## ZnLiFrPo₂(100) surface (space group I4̄m2, tetragonal), 9.1 Å thick film
PET-MAD-S 1.6 (machine-learned potential) results
E_surf: 0.31 J m⁻²

## BiIn₂Se (space group Fddd, orthorhombic)
HISS results
theoretical band gap: 0.00 eV

## UReB3 (space group P63/mmc), Sr substituting for U, 1 in 6
PBEsol results
near-Fermi-level density of states (DOS, window half-width ≈ 0.4 eV): 0.522 states/eV per atom

## InGa5As3Sb3 (space group Pmm2), neutral Sb vacancy (site 3 of 3), 24-atom cell
r²SCAN results
mean outward NN displacement Δr around the defect: -0.271 Å
maximum host-atom displacement: 1.096 Å

## WTa₃Se₈ (space group Cm, monoclinic), neutral selenium vacancy (site 8 of 8), 36-atom supercell
rVV10 results
near-Fermi-level density of states (DOS, window half-width ≈ 0.4 eV): 0.384 states/eV per atom

## CrIrAl2 (space group Fm-3m), (110) surface, 4.2 Å film
PBEsol+SOC results
total magnetic moment per atom: 0.98 μB per atom

## Y3Zr2N4 (space group P-3m1)
HSE03 results
near-Fermi-level density of states (DOS, window half-width ≈ 0.4 eV): 0.337 states/eV per atom

## CuCo₇Ta₃Ti (space group P3m1, trigonal)
r²SCAN results
remark: doubtful
near-Fermi-level density of states (DOS, window half-width ≈ 0.4 eV): 1.046 states/eV per atom
near-EF spin polarization: -8.12 %
largest single-site spin moment (m_max): 1.608 Bohr magnetons

## Cu₄Zr₃Si₄ (space group C2/m, monoclinic), tantalum at the zirconium position (12-fold site), 1 in every 9 substituted
r²SCAN results
near-Fermi-level density of states (DOS, window half-width ≈ 0.4 eV): 0.411 states/eV per atom

## B₇N₄P₃ (space group Cm, monoclinic), two-dimensional (2D) nanosheet, N = 2 layers
TASK results
remark: doubtful
conduction band minimum below the vacuum level: 2.65 eV

## Cu14ZnIn (space group P4/mmm), neutral H interstitial, 32-atom cell, from the pure elements
PBEsol results
formation energy: 0.17 eV

## Pd12CuSb3 (space group P4/mmm), neutral Cu-on-Sb antisite (site 1 of 2), 32-atom cell
r²SCAN results
near-Fermi-level density of states (DOS, window half-width ≈ 0.4 eV): 0.714 states/eV per atom

## Cr₂Mg₂O₇, (110)-oriented slab, approximately 15 Å thick, indexed in the ordered unit cell, with S on the outermost O sites
HISS results
largest single-site spin moment (m_max): 1.561 Bohr magnetons

## AgSrSi (space group P6₃/mmc, hexagonal), calcium at the strontium position, 1 in every 8 substituted
PET-MAD-S 1.6 (machine-learned potential) results
ΔE_sub: 0.11 eV

## AlZr₄(001) surface (space group I4/m, tetragonal), 4.2 Å thick film
optB88-vdW results
vacuum work function: 2.78 eV

## PtCoCa₂N (space group P4/mmm, tetragonal), neutral cobalt-on-platinum antisite, 30-atom simulation cell, with respect to the elemental phases
r2SCAN+rVV10 results
remark: doubtful: it includes the strain energy of another functional's geometry
formation energy: 1.71 eV

## Hf8C3N3S2 (space group P-3m1), neutral Hf vacancy (next to 6 N), 48-atom cell
HSE06 results
near-Fermi-level density of states (DOS, window half-width ≈ 0.4 eV): 0.201 states/eV per atom

## MoTa₇ (space group P1̄, triclinic), neutral interstitial carbon atom, 32-atom supercell
HSE06 results
near-Fermi-level density of states (DOS, window half-width ≈ 0.4 eV): 0.841 states/eV per atom

## Pd₃Fe(112̄0) surface (space group R3̄m, rhombohedral), 8.2 Å thick film
LDA results
vacuum work function: 4.85 eV

## Al₂MnMo₃C₂(112̄0) surface (space group P3m1, trigonal), 7.4 Å thick film
HSE06 results
remark: doubtful: it includes the strain energy of another functional's geometry
E_surf: 2.39 J m⁻²

## LuClBr₂ (space group C2/m, monoclinic)
LDA (VWN) results
theoretical band gap: 3.81 eV

## ordered In₀.₂Ga₀.₈P₀.₈Sb₀.₂ (space group Imm2, orthorhombic)
r²SCAN results
formation energy per atom: -0.38 eV atom⁻¹

## TlCsTeSe₂ (space group C2/m, monoclinic)
r2SCAN+SOC results
remark: doubtful: it includes the strain energy of another functional's geometry
formation energy per atom: -0.61 eV atom⁻¹

## ScBaP₂O₈ (space group P3̄m1, trigonal), neutral native barium interstitial, 36-atom supercell
r²SCAN results
maximum host-atom displacement: 0.188 Å